Computed values

MgCd4ZnTe6 (magnesium cadmium zinc telluride) [P3m1, No. 156], Sb_Te (site 5 of 6), 4.17% Sb doping by HSE03 (remark: doubtful: a missing or small moment may come from starting with too little spin, or none) => total spin magnetic moment of the cell 0.000 μ_B, largest on-site spin moment 0.000 μ_B